Calculated properties

HSE06 predicts that a near-interface V_Ge at SiO2/relaxed Si0.25Ge0.75(001) (6.1 Å from interface 2 on the Si0.25Ge0.75 side, at a site with 3 Ge and 1 Si nearest neighbours) (remark: one site in one model; one charge is only metastable; not converged with the cell's size; this method missed its lab check) has a vertical level above valence band of Si0.25Ge0.75 (charge +1 to 0) of 0.01 eV, a relaxation energy after the vertical transition (charge +1 to 0) of 0.15 eV, a vertical level above valence band of Si0.25Ge0.75 (charge 0 to +1) of -0.41 eV, a relaxation energy after the vertical transition (charge 0 to +1) of 0.27 eV and a mass-weighted displacement ΔQ between the charge states (+1/0) of 8.5 amu^½ Å.